[PW6B95-D3(BJ)//ωB97X-D3(BJ)] SiH2I2 + CH3CH2OH → SiHI2OCH2CH3 + H2 (gas-phase protonolysis) (remark: the same calculation in ωB97M-V missed its lab check on activation energies): singlet TS enthalpy relative to isolated reactants (T = 298 K) = 104.6 kJ/mol
[PW6B95-D3(BJ)//ωB97X-D3(BJ)] abstraction reaction IrH(PF3)4 + Cl → Ir(PF3)4 + HCl in the gas phase (remark: the same calculation in ωB97M-V missed its lab check on activation energies; strong spin-orbit coupling is left out): doublet TS enthalpy relative to isolated reactants (T = 298 K) = -52.4 kJ/mol
[CCSD(T)//ωB97X-D3(BJ)] formation of OsO3(OH)F from OsO4 and HF via gas-phase addition (remark: not checked against measurements; its basis overbinds saddles with such heavy atoms, so the barrier is probably too low): singlet TS enthalpy relative to isolated reactants (T = 298 K) = 91.3 kJ/mol
[r2SCAN-D4//ωB97X-D3(BJ) (ωB97X-V for some structures)] gas-phase ligand-exchange reaction RuCl4 + Si2H6 → RuHCl3 + SiH3SiH2Cl (remark: not checked against measurements; a ground state's spin is unsure; a lower saddle may exist): singlet TS enthalpy relative to isolated reactants (T = 298 K) = 51.8 kJ/mol
[CCSD(T)//ωB97X-D3(BJ)] gas-phase ligand-exchange reaction GeH4 + AlI3 → GeH3I + AlHI2 (remark: not checked against measurements; its basis overbinds saddles with such heavy atoms, so the barrier is probably too low): singlet TS enthalpy relative to isolated reactants (T = 298 K) = 89.6 kJ/mol
[ωB97M-V//ωB97X-D3(BJ)] PtF6 + (CH3)3CNH2 → Pt((CH3)3CNH)F5 + HF (protonolysis, gas phase) (remark: this method missed its lab check on activation energies; strong spin-orbit coupling is left out): Δ‡H at 298 K (triplet PES, referenced to separated reactants) = -105.8 kJ/mol
[ωB97M-V//ωB97X-D3(BJ)] the gas-phase abstraction Ru(dmbd)(CO)3 + O → Ru(CH3C(CH2)C(CH2)CH2)(CO)3 + OH, dmbd: 2,3-dimethylbutadiene (remark: this method missed its lab check on activation energies; the saddle lies below the separated products): Δ‡H at 298 K (triplet PES, referenced to separated reactants) = -67.3 kJ/mol
[PBE0-D3(BJ)//ωB97X-D3(BJ)] BBr3 + HN(CH3)2 → BBr2N(CH3)2 + HBr (gas-phase protonolysis) (remark: the same calculation in ωB97M-V missed its lab check on activation energies): singlet TS enthalpy relative to isolated reactants (T = 298 K) = -34.2 kJ/mol